Simulation summary

## Cl$_{8}$OPSb in Pnma
rev-vdW-DF2 results
calculated lowest direct bandgap: 1.876 eV

## InGaSSe in Pmn21
DFT (r2SCAN) results
conduction-band effective mass: 0.42 m_0

## Cu$_{2}$PdSc$_{2}$ in I4/mmm
DFT (PBEsol) results
remark: without LO-TO splitting
ω$_{max}$(Γ): 280 cm⁻¹

## Ta2Re2S7Te in P3m1
vdW-DF3-opt1 results
V/N: 19.1 A^3/atom

## HfTa$_{7}$ in P4/mmm
GAM results
average DOS within approximately ±0.2 eV of the Fermi level: 1.422 states/eV per atom

## ordered GeSe$_{0.5}$Te$_{0.5}$, freestanding sheet, uniaxial ε = +3% along the shortest lattice translation
hybrid DFT (HSE06) results
calculated lowest direct bandgap: 1.096 eV
harmonic mean of the directional hole effective masses: 0.109 m_0

## GaIn$_{2}$MgSn$_{2}$ in Ibam
optB88-vdW results
remark: doubtful: it includes the strain energy of another functional's geometry
ΔH$_{f}$: -0.01 eV atom⁻¹

## ZrMoSn2S8 in C2/m, -2.4% uniaxial strain along [100]
DFT (r2SCAN) results
V/N: 23.0 A^3/atom